First-principles data

formula, system, functional, remark, (+1/-1) defect level above EV of β-Ga₂O₃ [eV]
H_i near the amorphous-SiO₂/β-Ga₂O₃(2̄01) heterointerface, "1.6 Å from interface 2 in a-SiO₂, bonded to 1 O for q = +1 and to 1 Ga for q = -1", r2SCAN meta-GGA, one site in one model; not converged with the cell's size; its depth differs with its charge; the same calculation in HSE06 missed its lab check, 2.91